First-principles data

Formula	System	Theory	Result	experimental value
CdFe2O4 spinel ferrite	-	revPBE+D3	E_f -1.08 eV per atom	formation enthalpy = -1065 kJ/mol, or -1.5769 eV/atom (298 K)
cubic strontium fluoride	on the r2SCAN structure	DD-r2SCANH with spin-orbit coupling	calculated band gap E_g 12.37 eV	-